According to r2SCAN, monoclinic Ag₈Au₄Ge in Pm has an electronic DOS at the Fermi energy of 0.26 per eV per atom. At the r2SCAN level, tetragonal PtCu₂Zn in P4/mmm shows a ⟨V_Bader⟩(Pt) of 18.3 Å^3, a ⟨V_Bader⟩(Cu) of 11.2 Å^3 and a ⟨V_Bader⟩(Zn) of 10.7 Å^3. At the r2SCAN level, cubic CsPd₂F₆ in Fd3̄m shows a calculated band-gap energy of 0.00 eV. At the r2SCAN level, hexagonal Nb₄GeC₂S in P6̄m2 shows a σ_abs/V for a small spherical nanoparticle in water at λ = 400–700 nm of 17 μm²/μm³ and a σ_abs/V for a small spherical nanoparticle in water at λ = 700–1350 nm of 3.7 μm²/μm³. According to r2SCAN, ZrRh5In2 in I4/mmm has an optical dielectric constant (real part, 633 nm) of -4.7 and an optical dielectric constant (imaginary part, 633 nm) of 31. At the HSE06 level, tetragonal CsFeF₄ in P4/nmm shows a calculated min. direct gap of 4.88 eV. At the r2SCAN level, orthorhombic La₂Co₃ in Cmce shows a worst-axis ρ_0λ of 61.5 ×10⁻¹⁶ Ω m². According to r2SCAN+U, triclinic Cr(SO₄)₂ in P1 has a hull distance of 79 meV/atom and a theoretical density of 2.88 g/cm3. At the r2SCAN level, orthorhombic ScIr₆Ga₅ in Immm shows an unscreened Drude plasma energy of 3.38 eV, a minimum unscreened ħω_p over polarizations of 3.06 eV, a lowest plasmon energy of 19.82 eV, a solar absorptivity of the opaque material of 50 %, a fraction of daylight transmitted by a 10-nm-thick film of 28 % and a hyperbolic window width of 0.00 eV. At the r2SCAN level, CsBrO4 in I41/amd shows an electron effective mass for density of states calculations of 0.70 m0, a N_C (300 K) of 1.5e+19 cm^-3, a splitting between the lowest and second-lowest conduction bands of 0.45 eV, an effective mass of a hole (m*_h) of 6.6 m0, a hole density-of-states effective mass of 9.8 m0 and a VB effective density of states at 300 K of 7.7e+20 cm^-3. At the r2SCAN level, BaSr7 in Fm-3m shows an enthalpy of formation of -0.01 eV/atom. According to r2SCAN, Mn2Ru4GaGe in R-3m has a shear modulus μ of 131 GPa, a Young's modulus of 331 GPa, a Poisson ratio (ν) of 0.26, a theoretical density of 10.3 g/cm3, an incompressibility K of 231 GPa and an A^U of 0.23. At the r2SCAN+rVV10 shifted to the HSE06 gap level, triclinic C₁₁H₁₁BrO₂ in P1̄ shows a direct-transition absorption onset at α = 1 × 10⁴ cm⁻¹ of 3.61 eV, a calculated E_onset − E_g of 0.04 eV, a direct-transition absorption onset at α = 10 × 10⁴ cm⁻¹ of 3.89 eV, an α at 589 nm (direct transitions only) of 0.00 per μm and a theoretical maximum power conversion efficiency of a 0.5 μm thick solar cell from direct absorption of 0.5 %. According to r2SCAN, orthorhombic Cu₂CdGeS₄ has a mean Bader effective charge Q_B of Cu of 0.54 e, a mean Bader effective charge Q_B of Cd of 0.95 e, a mean Bader effective charge Q_B of Ge of 1.36 e and a mean Bader effective charge Q_B of S of -0.85 e. According to r2SCAN, orthorhombic Ba₂Ag₅GaAl₄ in Amm2 has an Im ε_inter at ħω = 3 eV of 14 and an Im ε_inter at ħω = 5 eV of 4.6. According to r2SCAN+rVV10, trigonal Pt₂SbTe₃ in P3̄m1 has an unscreened Drude plasma energy of 4.76 eV, a minimum unscreened ħω_p over polarizations of 3.89 eV, a lowest plasmon energy of 18.84 eV, a −ε_1/ε_2 at 633 nm of 0.08, a solar absorptivity of the opaque material of 36 % and a fraction of daylight transmitted by a 10-nm-thick film of 18 %.